We ran DFT-HSE06 on lithium zinc indium sulfide (LiZn2InS4) in I-42m, #121 and found that its calculated smallest direct band-gap energy Eg,dir is 3.22 eV, its calculated density is 3.73 g/cm3 and its energy relative to the most stable decomposition products is 8 meV atom⁻¹.
We ran PBE0 on lanthanum bismuth manganese oxide (LaBiMn2O6) in R3, #146 and found that its calculated E_gap is 2.20 eV.
In experiments on MoO3 (Pnma), the refractive index is 2.3. When molybdenum trioxide-II is calculated with r²SCAN, of the electrons alone, at long wavelengths, the Δn is 0.383 and the RI is 2.252.
We ran r²SCAN+rVV10 on LuBC in Cmcm and found that its calculated density is 9.30 g/cm3, its energy relative to the most stable decomposition products is 32 meV atom⁻¹, its E_coh is 6.84 eV per atom and its Fermi-level density of states is 0.17 per eV per atom.
When LuCCl in C2/m, #12 is calculated with r²SCAN+rVV10, the transport spin polarization (negative if minority spins dominate) is 0.0 %, the Fermi velocity (RMS average) is 7.61 10⁵ m/s, the smallest unscreened plasma frequency for any polarisation direction is 0.43 eV, the ρλ figure of merit is 23.5 10⁻¹⁶ Ω m², the best-axis ρλ product is 12.4 10⁻¹⁶ Ω m² and the free-carrier plasma frequency along the direction where it is highest is 5.76 eV.
We ran r²SCAN+rVV10 on intermetallic Nb4Mo3Pd in Im-3m, #229 and found that its hyperbolic bandwidth is 0.00 eV, its chroma √(a*² + b*²) is 3, its lightness index L* is 84, its a* value is 3, its yellowness (b*) is 2 and its plasma energy (minimum over polarisation directions) is 5.57 eV.
We ran DFT-r2SCAN on Zn2H2(BF4)F in Cm, #8 and found that its ΔEf is -1.96 eV per atom.
When MoO2F2 in Cc is calculated with DFT-r2SCAN, the high-frequency dielectric constant ε∞ (r2SCAN) is 3.02.
When K3BN2 in R-3c, #167 is calculated with DFT-r2SCAN, the ΔEf is -0.56 eV per atom.
When intermetallic K2AuBi in Cmcm, #63 is calculated with r²SCAN+rVV10, the calculated E_gap is 1.21 eV.
When intermetallic K3Au3Bi2 in R-3m, #166 is calculated with r²SCAN+rVV10, the electron effective mass m* is 0.19 m_e.
We ran r²SCAN+rVV10 on Cs3LaI4Br2 in P-4 and found that its ΔEf is -1.93 eV per atom.
We ran DFT-r2SCAN on niobium indium carbide (Nb2In7C) in R-3m, #166 and found that its calculated density is 7.60 g/cm3, its E_coh is 3.89 eV per atom and its Fermi-level density of states is 0.42 per eV per atom.
When strontium lead sulfide (SrPbS2) in P4/mmm, #123 is calculated with DFT-r2SCAN (remark: without LO-TO splitting), the top zone-centre optical mode is 211 1/cm.
We ran DFT-r2SCAN on intermetallic DyPt2Ga3 in P6/mmm, #191 and found that its calculated density is 12.15 g/cm3, its energy relative to the most stable decomposition products is 86 meV atom⁻¹ and its Fermi-level density of states is 0.32 per eV per atom.
We ran r²SCAN+rVV10 on Ac4Bi3Po in I4/mmm, #139 and found that its total magnetic moment per atom is 0.00 μB per atom.
When LaTaON2 in Cc is calculated with DD-r²SCANH with spin-orbit coupling, the Eg^dir − Eg (DD-r2SCANH) is 0.16 eV.
We ran PET-OMAD on TiTa2Re in Fm-3m and found that its temperature derivative of pressure at constant volume and 300 K from a machine-learned interatomic potential is 3.89 MPa/K.
When zinc chromium fluoride (ZnCrF8) in R-3, #148 is calculated with r²SCAN+rVV10, the total magnetic moment per atom is 0.00 μB per atom.
We ran DFT-PBEsol on BiSbO3 in P41, #76 and found that its mean atomic volume is 15.4 Å³ per atom.
We ran DD-r²SCANH with spin-orbit coupling on lanthanum niobate in P21, #4 and found that its Eg^dir − Eg (DD-r2SCANH) is 0.02 eV.
When BaPdPtZn2 in I4mm is calculated with DFT (LDA), the total magnetic moment per atom is 0.00 μB per atom.
We ran DFT-r2SCAN on sodium lithium bromide (Na2LiBr3) in P-3m1, #164 and found that its ΔEf is -1.77 eV per atom.
When LuPdPb in P-62m is calculated with DFT-r2SCAN, the flat-surface absorptance averaged over the solar spectrum is 42 %, the −ε′/ε″ (633 nm) is 0.00, the reflectance at 633 nm is 64 % and the visible light transmittance of a film 10 nm thick is 25 %.
We ran r²SCAN+rVV10, from the optical spectrum on lithium mercury iodide (LiHgI) in Cmcm, #63 and found that its ħω_p (Drude) is 2.28 eV.
We ran PBEsol, harmonic on BaLaGaO4 in I4mm and found that its lowest zone-centre optic phonon wavenumber calculated with PBEsol (negative when imaginary) is 76 1/cm, its ω_max(Γ) (PBEsol, no NAC) is 585 1/cm, its lowest phonon frequency at cell-doubling q-points (PBEsol, negative if imaginary) is -65 1/cm, its GGA-PBEsol frequency of the leading phonon instability (negative, 0 if absent) is -65 1/cm and its ω_max (PBEsol phonons) is 687 1/cm.
When lithium nickel iron oxide (LiNi2FeO4) in I4/mmm, #139 is calculated with r²SCAN+U, the calculated density is 5.65 g/cm3 and the energy relative to the most stable decomposition products is 7 meV atom⁻¹.
We ran a learned potential, quasi-harmonic to first order, on a structure that the potential relaxed and DFT didn't on intermetallic La4In3 in I-43d, #220 and found that its thermal expansion coefficient along the c axis at 300 K from a machine-learned potential is 11.1 ppm/°C.
When ThAgAsO in P4/nmm, #129 is calculated with DFT-r2SCAN, the calculated density is 9.75 g/cm3, the energy relative to the most stable decomposition products is -17 meV atom⁻¹ and the E_coh is 5.68 eV per atom.
We ran DFT-r2SCAN on K2Na(IO3)3 in P3c1, #158 and found that its maximum electromechanical coupling coefficient k_t² is 45.9 %, its largest d33 over all crystal orientations is 64.2 pC/N, its maximum longitudinal piezoelectric stress coefficient is 1.30 C/m², its max. clamped-film piezoelectric constant e31,f is 0.57 C/m², its maximum longitudinal piezoelectric voltage coefficient is 434.7 mV m/N and its largest ratio of the squared effective piezoelectric coefficient e31,f to the absolute permittivity is 2.5 GPa.
We ran r²SCAN, quasi-harmonic to first order on thulium rhodium boride (TmRh4B4) in P42/nmc, #137 and found that its direction-averaged linear expansion coefficient αL(300 K) computed with the r2SCAN functional is 8.0 ppm/°C, its average linear thermal expansion coefficient from 300 to 1000 K calculated with r2SCAN is 9.2 ppm/°C, its r2SCAN-calculated mean Grüneisen constant at 300 K is 1.93 and its (∂P/∂T)_V at 300 K (r2SCAN) is 5.81 MPa/K.
We ran rev-vdW-DF2 on CaPbBr4 in P21/c and found that its total magnetic moment per atom is 0.00 μB per atom.